According to r2SCAN+rVV10, MgCp2 adsorbed on bare Si(100), with buckled dimers (p(2×2)) (coverage 0.85 per nm², intact) (remark: partly dissociated, with a bond stretched by over 18%) has a net Bader charge of the adsorbate of 0.15 e and a vacuum level shift ΔE_vac due to adsorption of -1.35 eV.